Simulation summary

## zinc-blende InP (F-43m), (110) surface, 8.3 Å film
HSE06@PBE results
electron affinity χ: 3.68 eV
lab value: electron affinity = 4.38 eV (single crystal, (110) face, photoelectric threshold minus gap)